{"formula": "wurtzite-structure Al₀.₇₅Sc₀.₂₅N with 2.08% of its cation sites occupied by Lu", "case": "fully relaxed, single Al₃₅Sc₁₂LuN₄₈ SQS, single domain", "xc": "r²SCAN+rVV10", "remark": "not checked against measurements", "second-order elastic constant C11 [GPa]": 325, "second-order elastic constant C12 [GPa]": 147, "second-order elastic constant C13 [GPa]": 130, "second-order elastic constant C33 [GPa]": 245, "second-order elastic constant C44 [GPa]": 104}
{"formula": "ZrO₂:(Gd,F) in the polar Pca2₁ phase, 6.25% cation-site Gd and 3.12% anion-site F", "case": "fully relaxed (zero stress), one Zr₃₀Gd₂O₆₂F₂ SQS realization, single ferroelectric domain, Voigt axes 1 ∥ long lattice vector and 3 ∥ P counted from fluorite", "xc": "DFT-r2SCAN", "remark": "not checked against measurements", "second-order elastic constant C11 [GPa]": 333, "second-order elastic constant C22 [GPa]": 375, "second-order elastic constant C33 [GPa]": 372, "second-order elastic constant C23 [GPa]": 126, "second-order elastic constant C13 [GPa]": 101, "second-order elastic constant C12 [GPa]": 131}
{"formula": "wurtzite-structure GaN with 8.33% of its cation sites occupied by Sc", "case": "(0001) film, biaxial strain ε = 0%, one Ga₄₄Sc₄N₄₈ quasirandom cell, no domain walls", "xc": "r²SCAN+rVV10", "remark": "not checked against measurements", "second-order elastic constant C11 [GPa]": 339, "second-order elastic constant C12 [GPa]": 139, "second-order elastic constant C13 [GPa]": 109, "second-order elastic constant C33 [GPa]": 353, "second-order elastic constant C44 [GPa]": 90}
{"formula": "polar orthorhombic (Pca21) Hf0.5Zr0.5O2 with Al on 6.25% of the cation sites, Ge on 3.12% of the cation sites and compensating vacancies on 1.56% of the O sites", "case": "stress-free, one quasi-random Zr15Hf14Al2GeO63 cell, single domain, axis 1 the long one and 3 along the polarization as counted from fluorite", "xc": "DFT (LDA)", "remark": "not checked against measurements", "second-order elastic constant C11 [GPa]": 349, "second-order elastic constant C22 [GPa]": 400, "second-order elastic constant C33 [GPa]": 407, "second-order elastic constant C23 [GPa]": 144, "second-order elastic constant C13 [GPa]": 119, "second-order elastic constant C12 [GPa]": 147}
{"formula": "wurtzite-structure Al₀.₇₅Sc₀.₂₅N with 16.7% of its cation sites occupied by Ga", "case": "(0001) film, biaxial strain ε = -1%, one Al₂₈Sc₁₂Ga₈N₄₈ quasirandom cell, no domain walls", "xc": "DFT-PBEsol", "remark": "not checked against measurements", "second-order elastic constant C11 [GPa]": 316, "second-order elastic constant C12 [GPa]": 151, "second-order elastic constant C13 [GPa]": 127, "second-order elastic constant C33 [GPa]": 264, "second-order elastic constant C44 [GPa]": 86}
{"formula": "wurtzite-structure ZnO with 4.17% of its cation sites occupied by Sr", "case": "fully relaxed, single Zn₄₆Sr₂O₄₈ SQS, single domain", "xc": "DFT-r2SCAN", "remark": "not checked against measurements", "second-order elastic constant C11 [GPa]": 199, "second-order elastic constant C12 [GPa]": 123, "second-order elastic constant C13 [GPa]": 110, "second-order elastic constant C33 [GPa]": 204, "second-order elastic constant C44 [GPa]": 36}
{"formula": "vacancy-compensated Al-doped Pca2₁ HfO₂, Al on 12.5% of cation sites and vacancies on 3.12% of O sites", "case": "fully relaxed (zero stress), one Hf₂₈Al₄O₆₂ SQS realization, single ferroelectric domain, Voigt axes 1 ∥ long lattice vector and 3 ∥ P counted from fluorite", "xc": "r²SCAN+rVV10", "remark": "not checked against measurements; a more distorted form of the stress-free polar phase is lower", "second-order elastic constant C11 [GPa]": 266, "second-order elastic constant C22 [GPa]": 369, "second-order elastic constant C33 [GPa]": 348, "second-order elastic constant C23 [GPa]": 117, "second-order elastic constant C13 [GPa]": 61, "second-order elastic constant C12 [GPa]": 107}
{"formula": "polar orthorhombic (Pca21) Hf₀.₅Zr₀.₅O₂", "case": "one Hf₁₆Zr₁₆O₆₄ quasi-random supercell as a single-domain (011) film, equibiaxial strain of -3%, Voigt axes set with 1 on the long axis and 3 on the polarization vector counted from the fluorite structure", "xc": "DFT (LDA)", "remark": "not checked against measurements", "second-order elastic constant C11 [GPa]": 479, "second-order elastic constant C22 [GPa]": 455, "second-order elastic constant C33 [GPa]": 404, "second-order elastic constant C23 [GPa]": 159, "second-order elastic constant C13 [GPa]": 166, "second-order elastic constant C12 [GPa]": 211}
{"formula": "wurtzite-structure Al₀.₇₅Sc₀.₂₅N with 16.7% of its cation sites occupied by La", "case": "(0001) film, biaxial strain ε = 0%, one Al₂₈Sc₁₂La₈N₄₈ quasirandom cell, no domain walls", "xc": "r²SCAN+rVV10", "remark": "not checked against measurements", "second-order elastic constant C11 [GPa]": 219, "second-order elastic constant C12 [GPa]": 130, "second-order elastic constant C13 [GPa]": 115, "second-order elastic constant C33 [GPa]": 215, "second-order elastic constant C44 [GPa]": 65}
{"formula": "polar orthorhombic (Pca21) HfO₂ with Ce on 18.8% of the cation sites", "case": "fully relaxed (zero stress), one Hf₂₆Ce₆O₆₄ SQS realization, single ferroelectric domain, Voigt axes 1 ∥ long lattice vector and 3 ∥ P counted from fluorite", "xc": "r²SCAN+rVV10", "remark": "not checked against measurements", "second-order elastic constant C11 [GPa]": 361, "second-order elastic constant C22 [GPa]": 396, "second-order elastic constant C33 [GPa]": 384, "second-order elastic constant C23 [GPa]": 142, "second-order elastic constant C13 [GPa]": 123, "second-order elastic constant C12 [GPa]": 153}
{"formula": "wurtzite-structure AlN with 33.3% of its cation sites occupied by Lu", "case": "(0001) film, biaxial strain ε = -1%, one Al₃₂Lu₁₆N₄₈ quasirandom cell, no domain walls", "xc": "r²SCAN+rVV10", "remark": "not checked against measurements", "second-order elastic constant C11 [GPa]": 291, "second-order elastic constant C12 [GPa]": 145, "second-order elastic constant C13 [GPa]": 131, "second-order elastic constant C33 [GPa]": 248, "second-order elastic constant C44 [GPa]": 82}
{"formula": "wurtzite-structure GaN with 16.7% of its cation sites occupied by Gd", "case": "(0001) film, biaxial strain ε = -1%, one Ga₄₀Gd₈N₄₈ quasirandom cell, no domain walls", "xc": "DFT (LDA)", "remark": "not checked against measurements", "second-order elastic constant C11 [GPa]": 296, "second-order elastic constant C12 [GPa]": 145, "second-order elastic constant C13 [GPa]": 122, "second-order elastic constant C33 [GPa]": 306, "second-order elastic constant C44 [GPa]": 69}
{"formula": "vacancy-compensated Ba-doped Pca2₁ Hf₀.₅Zr₀.₅O₂, Ba on 3.12% of cation sites and vacancies on 1.56% of O sites", "case": "one Zr₁₆Hf₁₅BaO₆₃ quasi-random supercell as a single-domain (111) film, equibiaxial strain of +2%, Voigt axes set with 1 on the long axis and 3 on the polarization vector counted from the fluorite structure", "xc": "DFT (LDA)", "remark": "not checked against measurements", "second-order elastic constant C11 [GPa]": 338, "second-order elastic constant C22 [GPa]": 358, "second-order elastic constant C33 [GPa]": 358, "second-order elastic constant C23 [GPa]": 115, "second-order elastic constant C13 [GPa]": 102, "second-order elastic constant C12 [GPa]": 126}
{"formula": "wurtzite-structure ZnO with 25% of its cation sites occupied by Be", "case": "(0001) film, biaxial strain ε = -3%, one Zn₃₆Be₁₂O₄₈ quasirandom cell, no domain walls", "xc": "r²SCAN+rVV10", "remark": "not checked against measurements", "second-order elastic constant C11 [GPa]": 258, "second-order elastic constant C12 [GPa]": 148, "second-order elastic constant C13 [GPa]": 120, "second-order elastic constant C33 [GPa]": 284, "second-order elastic constant C44 [GPa]": 42}
{"formula": "wurtzite-structure GaN with 58.3% of its cation sites occupied by Sc", "case": "fully relaxed, single Sc₂₈Ga₂₀N₄₈ SQS, single domain", "xc": "DFT-HSE06", "remark": "not checked against measurements", "second-order elastic constant C11 [GPa]": 265, "second-order elastic constant C12 [GPa]": 154, "second-order elastic constant C13 [GPa]": 132, "second-order elastic constant C33 [GPa]": 109, "second-order elastic constant C44 [GPa]": 96}
{"formula": "vacancy-compensated Y-doped Pca2₁ Hf₀.₅Zr₀.₅O₂, Y on 6.25% of cation sites and vacancies on 1.56% of O sites", "case": "one Hf₁₅Zr₁₅Y₂O₆₃ quasi-random supercell as a single-domain (001) film, equibiaxial strain of 0%, Voigt axes set with 1 on the long axis and 3 on the polarization vector counted from the fluorite structure", "xc": "DFT-PBEsol", "remark": "not checked against measurements", "second-order elastic constant C11 [GPa]": 360, "second-order elastic constant C22 [GPa]": 372, "second-order elastic constant C33 [GPa]": 367, "second-order elastic constant C23 [GPa]": 126, "second-order elastic constant C13 [GPa]": 116, "second-order elastic constant C12 [GPa]": 146}